Calculated properties

fluorinated In2O3(111) in the bixbyite structure, with 3.4 bridging F nm⁻², after replacing 0.6 O nm⁻² by 2 F each, reaction O(surface) + 2 HF(g) → 2 F(surface) + H2O(g), surface area of 1.78 nm² per cell
functional: RPBE//r2SCAN+rVV10
remark: not checked against measurements
average reaction energy from zero to this coverage: -0.97 eV

Si(100)-(2×1), with one H on each dimer atom, after replacing 5.1 H per nm² by Br, reaction H(surface) + 1/2 Br2(g) → Br(surface) + 1/2 H2(g), 1.18 nm² cell
functional: RPBE//r2SCAN+rVV10
remark: r2SCAN+rVV10 missed its lab check on metals
average reaction energy from zero to this coverage: -1.09 eV

4H-SiC(0001), with one H on each top Si atom, after adsorbing 6.1 H per nm², reaction 1/2 H2(g) → H(surface), 0.98 nm² cell
functional: r2SCAN+rVV10
remark: this method missed its lab check on metals; a rebuilt layer, which a real surface needn't reach; on the hexagonally stacked one of this polytype's two terraces
average reaction energy from zero to this coverage: 0.20 eV
interval-averaged reaction energy (coverage from 4.1/nm² to the current coverage): -0.34 eV

HBr adsorbed on clean Ge(100)-p(2×2) with tilted dimers, 3.1 molecules nm⁻², reaction HBr(g) → HBr(surface, split or whole), surface area of 1.28 nm² per cell
functional: rev-vdW-DF2//r2SCAN+rVV10
remark: r2SCAN+rVV10 missed its lab check on metals
average reaction energy from zero to this coverage: -1.78 eV
interval-averaged reaction energy (coverage from 1.6/nm² to the current coverage): -1.80 eV

AlN(0001), with NH2 on three in four of the top Al atoms and NH3 on the rest, after adsorbing 8.0 HF per nm², reaction HF(g) → HF(surface, split or whole), 1.00 nm² cell
functional: rev-vdW-DF2//r2SCAN+rVV10
remark: not checked against measurements; the polar slab has an unscreened field
average reaction energy from zero to this coverage: -1.74 eV
interval-averaged reaction energy (coverage from 6.0/nm² to the current coverage): -1.70 eV

Br/Ir(111) with 1.3 Br atoms nm⁻² adsorbed on the originally clean surface, reaction Br(g) → Br(surface), surface area of 0.76 nm² per cell
functional: RPBE//r2SCAN+rVV10
remark: r2SCAN+rVV10 missed its lab check
average reaction energy from zero to this coverage: -2.36 eV

initially bare β-Si3N4(10-10), after replacing 2 N by 3 O at 4.5 places per nm², reaction 2 N(surface) + 3 H2O(g) → 3 O(surface) + 2 NH3(g), 1.32 nm² cell
functional: r2SCAN+rVV10
remark: not checked against measurements; a rebuilt layer, which a real surface needn't reach; the slab may be too thin
average reaction energy from zero to this coverage: -6.64 eV
interval-averaged reaction energy (coverage from 3.0/nm² to the current coverage): -7.13 eV

hydroxylated monoclinic HfO2(-111) with terminal and bridging OH coverages of 2.3 and 2.3 per nm², in which 4.6 OH per nm² have been replaced by F, reaction OH(surface) + 1/2 F2(g) → F(surface) + 1/2 O2(g) + 1/2 H2(g), surface area of 1.31 nm² per cell
functional: HSE06//r2SCAN+rVV10
remark: not checked against measurements
average reaction energy from zero to this coverage: -0.72 eV

initially bare amorphous InGaZnO4, after replacing 12.0 O per nm² by S, reaction O(surface) + 1/2 S2(g) → S(surface) + 1/2 O2(g), 1.16 nm² cell
functional: rev-vdW-DF2//r2SCAN+rVV10
remark: not checked against measurements; a rebuilt layer, which a real surface needn't reach; one patch of a glass that a learned potential made; the slab may be too thin
average reaction energy from zero to this coverage: 0.83 eV

initially bare Al(111), after adsorbing 4.8 I per nm², reaction 1/2 I2(g) → I(surface), 0.83 nm² cell
functional: rev-vdW-DF2//r2SCAN+rVV10
remark: r2SCAN+rVV10 missed its lab check
average reaction energy from zero to this coverage: -1.39 eV
interval-averaged reaction energy (coverage from 3.6/nm² to the current coverage): -1.36 eV

initially bare rutile TiO2(110), after replacing 2.6 O per nm² by 2 Br each, reaction O(surface) + 2 HBr(g) → 2 Br(surface) + H2O(g), 1.15 nm² cell
functional: r2SCAN+rVV10
remark: not checked against measurements; a rebuilt layer, which a real surface needn't reach; sensitive to the slab's thickness
average reaction energy from zero to this coverage: -1.07 eV
interval-averaged reaction energy (coverage from 1.7/nm² to the current coverage): -0.68 eV

initially bare Pt(110), after adsorbing 13.8 Cl per nm², reaction 1/2 Cl2(g) → Cl(surface), 0.87 nm² cell
functional: r2SCAN+rVV10
remark: this method missed its lab check; a rebuilt layer, which a real surface needn't reach; its electronic state is in doubt; r2SCAN+rVV10's magnetism here may be an artefact
average reaction energy from zero to this coverage: -1.42 eV
interval-averaged reaction energy (coverage from 9.2/nm² to the current coverage): -0.79 eV

initially bare NiSi(010) surface (Pnma, shortest axis b) at an adsorbed Cl coverage of 7.1 nm⁻², reaction 1/2 Cl2(g) → Cl(surface), surface area of 1.13 nm² per cell
functional: rev-vdW-DF2//r2SCAN+rVV10
remark: not checked against measurements; a rebuilt layer, which a real surface needn't reach; the starting surface has a lower form
average reaction energy from zero to this coverage: -2.01 eV
interval-averaged reaction energy (coverage from 3.5/nm² to the current coverage): -1.79 eV

InP(110) slab with 2.0 HF per nm² adsorbed on its originally bare surface, reaction HF(g) → HF(surface, split or whole), surface area of 1.47 nm² per cell
functional: rev-vdW-DF2//r2SCAN+rVV10
remark: r2SCAN+rVV10 missed its lab check on metals; a rebuilt layer, which a real surface needn't reach
average reaction energy from zero to this coverage: -0.97 eV
interval-averaged reaction energy (coverage from 0.7/nm² to the current coverage): -1.05 eV

N/Cu(100) with 11.8 N atoms nm⁻² adsorbed on the originally clean surface, reaction 1/2 N2(g) → N(surface), surface area of 1.01 nm² per cell
functional: rev-vdW-DF2//r2SCAN+rVV10
remark: r2SCAN+rVV10 missed its lab check; the slab may be too thin
average reaction energy from zero to this coverage: 0.84 eV
interval-averaged reaction energy (coverage from 7.9/nm² to the current coverage): 1.79 eV

H-covered TiN(100) at a coverage of 8.4 H atoms/nm², starting from the clean surface, reaction 1/2 H2(g) → H(surface), surface area of 0.71 nm² per cell
functional: rev-vdW-DF2//r2SCAN+rVV10
remark: not checked against measurements; a rebuilt layer, which a real surface needn't reach
average reaction energy from zero to this coverage: 0.06 eV
interval-averaged reaction energy (coverage from 5.6/nm² to the current coverage): -0.14 eV

OH-covered bixbyite-type Y2O3(111) with 3.1 nm⁻² bridge-bonded OH, after one-for-one Cl-for-OH exchange of 0.5 OH nm⁻², reaction OH(surface) + 1/2 Cl2(g) → Cl(surface) + 1/2 O2(g) + 1/2 H2(g), surface area of 1.94 nm² per cell
functional: HSE06//r2SCAN+rVV10
remark: not checked against measurements
average reaction energy from zero to this coverage: 0.53 eV

N/Ru(0001) with 4.0 N atoms nm⁻² adsorbed on the originally clean surface, reaction N(g) → N(surface), surface area of 0.76 nm² per cell
functional: RPBE//r2SCAN+rVV10
remark: r2SCAN+rVV10 missed its lab check
average reaction energy from zero to this coverage: -5.69 eV

rearranged OH-terminated amorphous SiO2 with 4.1 OH/nm² replaced by Cl, reaction OH(surface) + HCl(g) → Cl(surface) + H2O(g), surface area of 1.45 nm² per cell
functional: r2SCAN+rVV10
remark: not checked against measurements; a rebuilt layer, which a real surface needn't reach; one patch of a glass that a learned potential made
average reaction energy from zero to this coverage: 0.23 eV
interval-averaged reaction energy (coverage from 2.8/nm² to the current coverage): 0.25 eV

Mo(110)-(2×1)-O (0.5 ML, threefold hollow sites) after adsorption of 7.2 Cl atoms/nm², reaction HCl(g) → Cl(surface) + 1/2 H2(g), surface area of 1.12 nm² per cell
functional: r2SCAN+rVV10
remark: this method missed its lab check; a rebuilt layer, which a real surface needn't reach
average reaction energy from zero to this coverage: -1.21 eV

surface obtained from clean α-MoO3(010) by exchanging 7.0 O/nm² for 2 F apiece, reaction O(surface) + 2 HF(g) → 2 F(surface) + H2O(g), surface area of 1.29 nm² per cell
functional: HSE06//r2SCAN+rVV10
remark: not checked against measurements; a rebuilt layer, which a real surface needn't reach; the slab may be too thin
average reaction energy from zero to this coverage: -0.44 eV
interval-averaged reaction energy (coverage from 5.4/nm² to the current coverage): -0.86 eV

GaN(10-10) slab with 6.1 HCl per nm² adsorbed on its originally bare surface, reaction HCl(g) → HCl(surface, split or whole), surface area of 0.99 nm² per cell
functional: HSE06//r2SCAN+rVV10
remark: not checked against measurements
average reaction energy from zero to this coverage: -2.77 eV
interval-averaged reaction energy (coverage from 4.1/nm² to the current coverage): -2.28 eV

Si0.5Ge0.5(100)-(2×1), one H per dimer atom, with 4.9 H per nm² then replaced by F, reaction H(surface) + HF(g) → F(surface) + H2(g), surface area of 1.23 nm² per cell
functional: r2SCAN+rVV10
remark: this method missed its lab check on metals; a rebuilt layer, which a real surface needn't reach; one random arrangement of the alloy
average reaction energy from zero to this coverage: -0.85 eV
interval-averaged reaction energy (coverage from 3.3/nm² to the current coverage): -0.48 eV

F-exchanged hydroxylated wurtzite ZnO(0001) (initially 5.6 bridging OH per nm², 1.8 OH per nm² converted to F), reaction OH(surface) + HF(g) → F(surface) + H2O(g), surface area of 1.08 nm² per cell
functional: RPBE//r2SCAN+rVV10
remark: not checked against measurements; the polar slab has an unscreened field
average reaction energy from zero to this coverage: -0.55 eV
interval-averaged reaction energy (coverage from 0.9/nm² to the current coverage): -0.66 eV

initially bare Ni(111), after adsorbing 19.2 S per nm², reaction 1/2 S2(g) → S(surface), 0.62 nm² cell
functional: RPBE//r2SCAN+rVV10
remark: r2SCAN+rVV10 missed its lab check; a rebuilt layer, which a real surface needn't reach; its electronic state is in doubt
average reaction energy from zero to this coverage: -1.32 eV
interval-averaged reaction energy (coverage from 14.4/nm² to the current coverage): -1.08 eV

Cl/W(110) with 14.2 Cl atoms nm⁻² adsorbed on the originally clean surface, reaction Cl(g) → Cl(surface), surface area of 0.85 nm² per cell
functional: rev-vdW-DF2//r2SCAN+rVV10
remark: r2SCAN+rVV10 missed its lab check; a rebuilt layer, which a real surface needn't reach
average reaction energy from zero to this coverage: -3.39 eV

initially bare diamond(100), with symmetric dimers (2×1), after adsorbing 15.8 H per nm², reaction 1/2 H2(g) → H(surface), 1.01 nm² cell
functional: HSE06//r2SCAN+rVV10
remark: r2SCAN+rVV10 missed its lab check on metals; r2SCAN+rVV10's magnetism here may be an artefact
average reaction energy from zero to this coverage: -2.04 eV
interval-averaged reaction energy (coverage from 11.9/nm² to the current coverage): -1.96 eV

rearranged F-containing amorphous Al2O3 after replacement of 2.7 O/nm² with 2 F each, reaction O(surface) + F2(g) → 2 F(surface) + 1/2 O2(g), surface area of 1.11 nm² per cell
functional: RPBE//r2SCAN+rVV10
remark: not checked against measurements; one patch of a glass that a learned potential made
average reaction energy from zero to this coverage: -4.22 eV